Computed values

Si adatom on TiSi2(111) (C54 structure, Si termination), ideal cut, with a the shortest axis and c the longest by GGA-PBEsol (remark: the same calculation in r2SCAN missed its lab check on pure metals' adatoms; another, rearranged cut of this plane is lower; the path runs obliquely to this direction) => Em (∥ [-110]) 0.53 eV, activation energy for diffusion along [-110] (formation + migration), stoichiometric crystal at 300 °C 0.91 eV, migration energy in the [-110] direction referenced to the lowest metastable state on the path 0.44 eV, energy barrier to migration at right angles to [-110] 0.53 eV, sum of formation and migration energies for diffusion across [-110], stoichiometric composition at 300 °C 0.91 eV, transition-state energy above the lowest-lying metastable state on the migration path across [-110] 0.44 eV
Sc adatom on Al/Sc-terminated C15 Al2Sc(110), unreconstructed, termination with the lowest surface energy by RPBE (remark: the same calculation in r2SCAN missed its lab check on pure metals' adatoms; its lowest form is Sc on Al's site plus Al adatom; a lower path may exist; no saddle was resolved above the path's highest minimum; the saddle point is unconfirmed; uses lower magnetic states in which it wasn't relaxed; this ideal face wouldn't be stable in equilibrium) => energy barrier to migration at right angles to [-110] 2.10 eV, sum of formation and migration energies for diffusion across [-110], stoichiometric composition at 300 °C 2.63 eV, transition-state energy above the lowest-lying metastable state on the migration path across [-110] 1.66 eV
wurtzite AlN (space group P63mc), S migration by the interstitial mechanism, path: the lowest for long-range travel, charge 0 by GGA-PBEsol (remark: not checked against measurements) => migration barrier Em 1.19 eV, migration volume (positive if pressure raises the barrier) 0.8 Å^3, rate of change of the diffusion barrier with equibiaxial tensile strain in the (001) plane -54 meV/%, min. dE_m/dε over orientations (uniaxial stress ∥ [100], tensile ε > 0) -60 meV/%, (∂Em/∂ε)_max over orientations, uniaxial stress along [100], tension positive 64 meV/%
V2N (divanadium nitride) (space group P-31m, #162), interstitial Co (Co(i)) diffusion by RPBE on r²SCAN geometries (remark: not checked against measurements) => migration energy in the (001) plane 1.79 eV, barrier to long-range 3D migration 2.09 eV, solution energy at the highest saddle point, relative to bulk Co 5.02 eV
diffusion of the Si vacancy along the coincidence interface of C54 TiSi2(001) with Ti-terminated TiN(111), 7 surface cells matched to 19, twisted by 4.2°, TiN under -3.1% and -3.6% strain, shortest axis taken as a and longest as c by r²SCAN (remark: this method missed its lab check; an idealized interface; the host has moments that may be an artifact; not relaxed in its magnetic state; the interface was relaxed in a higher electronic state) => activation energy for migration along [110] 1.20 eV, migration barrier in the plane, perpendicular to [110] 1.20 eV, migration barrier along the easiest direction, referenced to bulk 0.81 eV, migration barrier in the easiest direction minus the bulk's, plus the segregation energy -1.04 eV
Ta2AlC (space group P63/mmc, #194), interstitial W (W(i)) diffusion by r²SCAN (remark: not checked against measurements) => migration energy in the (001) plane 1.20 eV, upper limit on the migration energy for diffusion in all three dimensions 9.13 eV, solution energy at the highest saddle point, relative to bulk W 4.37 eV
NiSi (nickel monosilicide) (space group Pnma, #62), interstitial Pd (Pd(i)) diffusion, b is the shortest and c the longest lattice vector by optB86b-vdW on r²SCAN geometries (remark: not checked against measurements) => Em along [010] 2.49 eV, migration energy in the (100) plane 2.59 eV, barrier to long-range 3D migration 2.67 eV, solution energy at the highest saddle point, relative to bulk Pd 3.23 eV, energy of the true interstitial relative to the lowest-energy configuration, in which it occupies a host site 1.57 eV, activation energy for migration as a true interstitial, with no stop on a host atom's site 1.51 eV
RuTi (space group Pm-3m, #221), Mo diffusion via vacancies, substituting for Ru, as a complex with a vacant Ru site by optB86b-vdW on r²SCAN geometries (remark: not checked against measurements; an upper bound; activation energies built on it missed their lab check) => barrier to long-range 3D migration 4.13 eV, highest saddle-point energy for solute jumps, relative to the most stable solute–vacancy pair 3.82 eV
Al2Ti (space group Cmmm), Ti vacancy, with the a axis shorter than b by r²SCAN (remark: this method missed its lab check on diffusion in compounds; uses lower magnetic states in which it wasn't relaxed) => activation energy for migration along [100] 2.39 eV, Ea for diffusion ∥ a, including the formation energy, stoichiometric material at 300 °C 3.81 eV, migration energy along the b axis 2.46 eV, b-axis diffusion activation energy, E_f + Em, stoichiometric crystal at 300 °C 3.88 eV
diffusion of the Al self-interstitial in bulk CsCl-type RuAl by GGA-PBEsol (remark: not checked against measurements; the defect's lowest form includes an antisite, and might come apart; a path might leave an antisite behind) => migration activation energy 0.33 eV
Cu2O (copper(I) oxide) (space group Pn-3m, #224), interstitial Na (Na(i)) diffusion, path: the lowest for long-range travel, charge +1 by HSE (remark: not checked against measurements) => migration barrier Em 0.16 eV, migration volume (positive if pressure raises the barrier) 1.5 Å^3, lowest slope of migration energy vs. tensile biaxial strain in the (001) plane among hop orientations -18 meV/%, dE_m/dε for in-plane biaxial strain, (001) plane (ε > 0 in tension, max. over orientations) 27 meV/%, min. dE_m/dε over orientations (uniaxial stress ∥ [110], tensile ε > 0) -24 meV/%, (∂Em/∂ε)_max over orientations, uniaxial stress along [110], tension positive 15 meV/%
Al3Sc (scandium trialuminide) (space group Pm-3m, #221), In diffusion via vacancies, substituting for Al, as a complex with a vacant Al site by r²SCAN (remark: not checked against measurements; activation energies built on it missed their lab check) => barrier to long-range 3D migration 1.14 eV, highest saddle-point energy for solute jumps, relative to the most stable solute–vacancy pair 0.88 eV